| Compound | Symmetry | Functional | Remark | Energy of mixing from BN and BP in the P63/mmc structure [meV/atom] |
|---|---|---|---|---|
| B3PN2 | Cmcm, #63 | r2SCAN+rVV10 | doubtful: the cell and its end members may not have kept one structure | 283.4 |